DFT results

Compound	Functional	Compression modulus [GPa]	measured
GaP (gallium(III) phosphide)	vdW-DF2	61	bulk modulus = 89 GPa (cubic)